Computed values

At the DFT (PBEsol) level, orthorhombic K2Tl2Se3S (Fmm2) shows a bulk modulus of 22 GPa.
At the HSE06 hybrid DFT level, tetragonal SrMgSi3 (I-4m2) shows a theoretical E_gap of 0.00 eV.
At the HSE06 hybrid DFT level, rhombohedral CdSnPAs (R3m) (remark: without LO-TO splitting) shows a highest optical phonon frequency at Γ of 336 cm-1.
At the rev-vdW-DF2 level, B3AlPSb3 (R3m) shows a D(E) averaged from about 0.2 eV below to about 0.2 eV above EF of 0.195 states/eV per atom.
According to PBEsol+SOC, LaAlBr6 (Fm-3m) has a hole effective mass mh* harmonically averaged over directions of 1.325 m₀, a VRH shear modulus G of 13.60 GPa, a VRH Young's modulus of 35.90 GPa, an elastic constant C11 of 80.02 GPa and an elastic constant C12 of 9.88 GPa.
According to r²SCAN+SOC, In2Al2SbAs3 (P-4m2) (-1.5% uniaxial strain along [001]) has a V/N of 26.8 Å3/atom.
At the PET-OMAD-S (machine-learned potential) level, tetragonal ZrAu2 (I4/mmm) shows an elastic constant C44 of 63.53 GPa and a Poisson's ratio (Voigt–Reuss–Hill average) of 0.383.
According to HSE12s, BaAg2SiSe2Te2 (C2) (remark: doubtful) has a polycrystalline transverse sound velocity of 1.511 km/s and a ΘD (elastic) of 163.4 K.
According to optB86b-vdW, tetragonal MgHf2Sn (P4/mmm) has a D(E) averaged from about 0.2 eV below to about 0.2 eV above EF of 0.781 states/eV per atom and a Fermi-surface average of vF of 4.369 10⁵ m/s.
According to r2SCAN meta-GGA, orthorhombic Ga2AlP2As (Imm2) has a hole effective mass mh* harmonically averaged over directions of 0.283 m₀.
At the AM05 level, trigonal CsLaTe2O8 (P-3m1) shows a conduction-band effective mass of 0.76 m₀.
At the HISS level, monoclinic Sr2Pt2Ga (C2/m) shows a D(E) averaged from about 0.4 eV below to about 0.4 eV above EF of 0.341 states/eV per atom.
At the r2SCAN meta-GGA level, triclinic ordered Zn0.5Cd0.5N6 (P1) (remark: doubtful) shows a ΔHf of 0.44 eV/atom.
Experiment gives unstrained CdTe (F-43m) a band gap of 1.56 eV (0 K). According to HSE06 hybrid DFT, zinc-blende cadmium(II) telluride (F-43m) ((110) plane strained biaxially by +2%, remaining dimensions unchanged) has a theoretical min. direct gap of 1.319 eV.
In experiments on FeAsS (P21/c) at ambient pressure, the band gap is 0.78 eV. According to TASK, FeAsS (P21/c) (at 4.5 GPa) has a theoretical min. direct gap of 1.078 eV.
According to r2SCAN meta-GGA, rhombohedral K2BaMo2O8 (R-3m) ([1-100] axis strained uniaxially by -2%) has an energy relative to the unstrained structure of 0.874 meV/atom and an applied uniaxial stress (σ > 0 for tension) of -0.817 GPa.